At the r2SCAN+rVV10 level, amorphous Al56Si30La14 oxide (remark: a learned potential made the glass) shows a harmonic phonon specific heat at 100 K of 0.217 J g⁻¹ K⁻¹, a harmonic phonon specific heat at 150 K of 0.346 J g⁻¹ K⁻¹, a harmonic phonon specific heat at 200 K of 0.457 J g⁻¹ K⁻¹, a harmonic phonon specific heat at 250 K of 0.547 J g⁻¹ K⁻¹, a harmonic phonon specific heat at 300 K of 0.620 J g⁻¹ K⁻¹ and a harmonic phonon specific heat at 400 K of 0.723 J g⁻¹ K⁻¹.
At the r2SCAN+rVV10 level, a-Ge-Te-Se (41 at.% Te and 13 at.% Se, balance Ge) (remark: a learned potential made the glass) shows a harmonic phonon specific heat at 100 K of 0.199 J g⁻¹ K⁻¹, a harmonic phonon specific heat at 150 K of 0.228 J g⁻¹ K⁻¹, a harmonic phonon specific heat at 200 K of 0.241 J g⁻¹ K⁻¹, a harmonic phonon specific heat at 250 K of 0.247 J g⁻¹ K⁻¹, a harmonic phonon specific heat at 300 K of 0.251 J g⁻¹ K⁻¹ and a harmonic phonon specific heat at 400 K of 0.255 J g⁻¹ K⁻¹.
At the r2SCAN+rVV10 level, amorphous zirconium hafnium lanthanum oxide (Zr<sub>0.5</sub>Hf<sub>0.42</sub>La<sub>0.08</sub>O<sub>1.96</sub>) (remark: a learned potential made the glass) shows a harmonic phonon specific heat at 100 K of 0.142 J g⁻¹ K⁻¹, a harmonic phonon specific heat at 150 K of 0.216 J g⁻¹ K⁻¹, a harmonic phonon specific heat at 200 K of 0.273 J g⁻¹ K⁻¹, a harmonic phonon specific heat at 250 K of 0.316 J g⁻¹ K⁻¹, a harmonic phonon specific heat at 300 K of 0.346 J g⁻¹ K⁻¹ and a harmonic phonon specific heat at 400 K of 0.385 J g⁻¹ K⁻¹.
At the r2SCAN+rVV10 level, a-(La<sub>0.54</sub>Al<sub>0.46</sub>)<sub>2</sub>O<sub>3</sub> (remark: a learned potential made the glass) shows a harmonic phonon specific heat at 500 K of 0.497 J g⁻¹ K⁻¹ and a harmonic phonon specific heat at 600 K of 0.514 J g⁻¹ K⁻¹.
At the r2SCAN+rVV10 level, amorphous silicon aluminum oxide (Si<sub>0.73</sub>Al<sub>0.27</sub>O<sub>1.865</sub>) (remark: a learned potential made the glass) shows a harmonic phonon specific heat at 100 K of 0.262 J g⁻¹ K⁻¹, a harmonic phonon specific heat at 150 K of 0.417 J g⁻¹ K⁻¹, a harmonic phonon specific heat at 200 K of 0.548 J g⁻¹ K⁻¹, a harmonic phonon specific heat at 250 K of 0.657 J g⁻¹ K⁻¹, a harmonic phonon specific heat at 300 K of 0.749 J g⁻¹ K⁻¹ and a harmonic phonon specific heat at 400 K of 0.887 J g⁻¹ K⁻¹.
At the r2SCAN+rVV10 level, amorphous silicon yttrium aluminum oxide (Si<sub>0.47</sub>Y<sub>0.31</sub>Al<sub>0.22</sub>O<sub>1.735</sub>) (remark: a learned potential made the glass) shows a harmonic phonon specific heat at 100 K of 0.227 J g⁻¹ K⁻¹, a harmonic phonon specific heat at 150 K of 0.353 J g⁻¹ K⁻¹, a harmonic phonon specific heat at 200 K of 0.455 J g⁻¹ K⁻¹, a harmonic phonon specific heat at 250 K of 0.538 J g⁻¹ K⁻¹, a harmonic phonon specific heat at 300 K of 0.604 J g⁻¹ K⁻¹ and a harmonic phonon specific heat at 400 K of 0.698 J g⁻¹ K⁻¹.
At the r2SCAN+rVV10 level, amorphous Si94Ca6 oxide (remark: a learned potential made the glass) shows a harmonic phonon specific heat at 100 K of 0.263 J g⁻¹ K⁻¹, a harmonic phonon specific heat at 150 K of 0.412 J g⁻¹ K⁻¹, a harmonic phonon specific heat at 200 K of 0.538 J g⁻¹ K⁻¹, a harmonic phonon specific heat at 250 K of 0.643 J g⁻¹ K⁻¹, a harmonic phonon specific heat at 300 K of 0.732 J g⁻¹ K⁻¹ and a harmonic phonon specific heat at 400 K of 0.868 J g⁻¹ K⁻¹.
According to r2SCAN+rVV10, a-PTe<sub>9</sub> (remark: a learned potential made the glass) has a harmonic phonon specific heat at 500 K of 0.209 J g⁻¹ K⁻¹ and a harmonic phonon specific heat at 600 K of 0.210 J g⁻¹ K⁻¹.